Calculated properties

[rigid-ion Morse (force field)] magnesium metasilicate (MgSiO₃) in No. 12, +0.8% biaxial strain in the (001) plane: energy relative to the unstrained cell = 1.216 meV/atom, mean in-plane stress, positive in tension = 2.361 GPa